compound & case & method & avg. bond length (stretching bonds) [angstrom] \\
\hline
α-cristobalite SiO2(101) slab bearing 4.9 single silanols (≡Si-OH) per square nanometer of surface & band of the O-H stretch of hydrogen-bonded OH bonded to Si (one mode per cell) at the reacting site before the step O-HfCl3* + N2H4 → O-HfCl2(NHNH2)* + HCl (earlier: HfCl4 binds at O-H and loses Cl as HCl), lateral cell size 1.6 nm² & rev-vdW-DF2 & 0.981 \\